DFT results

- BaAu2GeS2Se2 (P21212, no. 18), in the SrAu2GeS2Se2 lattice: mBEEF mean electron mass 0.33 electron masses
- Mg3Y3PtCu2 (P-62m, no. 189), P = 8 GPa: DFT (LDA) volume 18.5 Å³ per atom
- Rb2NaSbO4 (I-4), on the lattice of K2NaSbO4: DFT-PBEsol calculated smallest direct gap 2.753 eV
- HfCrNb2C4 (C2/m, no. 12), ferromagnetic order: MS-PBEl net moment 0.27 μB per atom
- TaMo3S2Se4Te2 (P3m1, no. 156): r²SCAN+D3(BJ) (remark: doubtful: it includes the strain energy of another functional's geometry) energy of formation -0.68 eV per atom
- ordered Ge0.5Sn0.5O2 (C2, no. 5): DFT-r2SCAN lattice constant a 5.367 Å, lattice constant b 9.504 Å, lattice constant c 8.935 Å, density 3.728 g/cm³, mean distance to the nearest neighbour 1.787 Å, β of the conventional cell 93.42 °
- ZrSnPt2Se8 (C2/m, no. 12): rev-vdW-DF2 energy relative to the P2/m order -11.71 meV/atom
- FeCoNi2 (I4/mmm, no. 139), -1.2% isotropic strain within the (001) plane: PET-OMat-S (machine-learned potential) volume 10.9 Å³ per atom
- Mg2SnO4 (C2/m, no. 12): DFT (LDA) mean electron mass 0.29 electron masses
- ordered Sn0.2Ge0.8Se (C2/m, no. 12), under uniaxial strain of +0.5% in the [100] direction: DFT-r2SCAN volume 23.3 Å³ per atom
- LaCoGaSi (Cmcm, no. 63): DFT-PBEsol (remark: without LO-TO splitting) top optical phonon 323 cm⁻¹
- Fe3CoNi8 (Cmmm): DFT-PBEsol longest distance from Fe to its first shell of neighbours 2.477 Å
- Na2InAlTe4 (I-4, no. 82): DFT-r2SCAN energy of formation -0.80 eV per atom
- TlSnSbBr6 (P312), -2.4% biaxial strain in the (0001) plane: DFT-r2SCAN volume 38.0 Å³ per atom
- Ag2MnF6 (C2/m, no. 12): DFT-PBEsol net moment 0.33 μB per atom
- MoAg4 (I4/m, no. 87): EAM (force field) volume 17.2 Å³ per atom
- In3AlP3As (P3m1, no. 156), -1.5% isotropic strain within the (0001) plane: DFT-HSE06 mean electron mass 0.11 electron masses
- GeSi5 (C222), +1.5% biaxial strain in the (001) plane: Tersoff (force field) volume 20.7 Å³ per atom
- Sn2P3O10 (Cm, no. 8): TASK density of states within about 0.4 eV of the Fermi level 0.229 states/eV per atom
- Sc5BiTe4 (Immm, no. 71): DFT-r2SCAN density of states within about 0.2 eV of the Fermi level 0.677 states/eV per atom
- Ni2S2ClI (Pmm2, no. 25): SCAN+rVV10 (remark: doubtful: it includes the strain energy of another functional's geometry) energy of formation -0.52 eV per atom
- Nb3Ag4 (I4/mmm, no. 139): SG4 volume 17.1 Å³ per atom
- Nb2Co3Cu (R-3m, no. 166): RPA@r²SCAN energy of formation -0.02 eV per atom
- NbWB2 (P1, no. 1), P1 ordering, 60% unlike pairs: MS0 (remark: doubtful: it includes the strain energy of another functional's geometry) energy relative to the Amm2 order -0.992 meV/atom